Simulation summary

formula & space group & case & functional & remark & result \\
\hline
W & Im-3m & randomly placed interstitial O atoms, 3.0 per 100 lattice sites, atoms at rest, averaged over directions & LDA + Kubo-Greenwood on PBEsol geometries & not checked against measurements; spin-orbit coupling, which is left out, would probably raise it & residual resistivity 21.7 μΩ cm; residual resistivity per defect concentration 7.2 μΩ cm per % of sites \\
bare CoSi2(111), ending in a Si-Co-Si trilayer & - & Si atom (in SiH3; bonded to 3 H, and to Co and Si of the surface) of reacted SiH3Cl (split into SiH3 (on Co and Si) and Cl (on Co and Si)), coverage 0.91 per nm² & RPBE ΔSCF on r2SCAN+rVV10 geometries & not checked against measurements; other products may be lower & core-level Si 2p3/2 binding-energy shift (relative to Si bonded to 3 H and Cl in gaseous SiH3Cl, after adding the adsorbate-free surface's work function) -2.94 eV \\
bare C54 TiSi2(001) surface & - & reaction Hf(NMe2)4 → C8H23HfN4* + H* (by C-H scission; Hf(NMe2)4 = tetrakis(dimethylamido)hafnium) at a full inhibitor layer of 3-hexyne (bound by hexyne → C6H9* + H*; 2.6 per nm²), at a gas pressure of 10 Pa, in a 1.57 nm² simulation cell & transition-state theory on r2SCAN+rVV10 & not checked against measurements; the slab has a lower form; with estimated vibrations & Arrhenius activation energy of the reaction from the adsorbed state (250 °C) 1.73 eV; log10 of the prefactor of the reaction from the adsorbed state in s⁻¹ (250 °C) 8.1; log10 of the rate constant of the reaction from the adsorbed state in s⁻¹ (250 °C) -8.6; log10 of the reaction probability per collision (250 °C) -22.2 \\
gas-phase dissociative ionization e⁻ + MeCH=NH → HCNH + CH3⁺ + 2 e⁻ & - & parent molecule: ethanimine & PBE0-D3(BJ)//ωB97X-D3(BJ) & - & thermochemical threshold energy at 0 K 13.76 eV \\
F-covered Si(100)-p(2×1) with all dimers doubly occupied (one F per dimer Si) & - & Hf atom (bonded to 4 Cl, and to F of the surface) of intact adsorbed HfCl4, 0.85 nm⁻² coverage & HSE06 ΔSCF on r2SCAN+rVV10 geometries & its lab check passed, but had no case like this; its calibration, in a metal, may not carry over; at best metastable, as a reacted form is lower; less sure, as electrons probably drifted into a level that the hole pulls down; less sure for a transition metal in a compound & core-level Hf 4f7/2 binding energy (from the vacuum level of the adsorbate-free surface, calibrated to one measured line) 23.38 eV \\
hydroxylated monoclinic HfO2(-111), OH_t = 2.3 nm⁻² and OH_br = 2.3 nm⁻² (t = terminal, br = bridging) & - & etch step *Hf + *OH + HF(g) + NH3(g) → *Hf-F + H2O(g) + NH3(g) (HF turning OH into H2O, with NH3 as the proton's relay), periodic surface cell, 1.31 nm² in area & HSE06-D3(BJ)//r2SCAN+rVV10 & not checked against measurements; no saddle was found; the barrier from the intact adsorbed state is unknown & overall barrier (largest rise from any state to a later one, desorption included) 1.87 eV \\
W-substitutional Co in freestanding ML 2H-WS2 & - & - & rev-vdW-DF2 & not checked against measurements & formation energy when neutral (from hcp Co and bcc W) 3.94 eV \\
reaction Cu(acac)2* → Cu(CH3C(O)CHC(CH2)O)(acac)* + H* on Al-terminated θ-CuAl2(001) precovered with 21.9 Cu per nm² & - & 1.83 nm² cell, acac: acetylacetonate & harmonic transition-state theory on RPBE//rev-vdW-DF2 & counts from the reactant's rearranged layer; the top may be too high, as its layer is in a higher form than the reactant's; the layer is metastable; may be too fast, as any rise to the separated fragments isn't counted & log10 of the reaction probability per collision from the gas (300 °C) -11.5 \\